* Cs2NaIrF6 in Fm-3m: DFT-r2SCAN NN Ir–F separation 2.03 Å, NN Na–F separation 2.35 Å, NN Cs–F separation 3.10 Å
* RbNaNpO4 in I4mm, #107: DFT-r2SCAN NN Np–O separation 1.88 Å, NN Na–O separation 2.56 Å, NN Rb–O separation 2.74 Å